compound; case; theory; remark; energy above the lowest structure found for this film [meV per cation]
freestanding HfO₂ membrane with (101) faces and 8 cation layers, derived from the polar oIII polymorph (Pca2_1); polar axis c, bare; r2SCAN+rVV10; "not checked against measurements; includes the effect of the field from its faces' net charge; it may have no barrier to the lower form; only metastable"; 78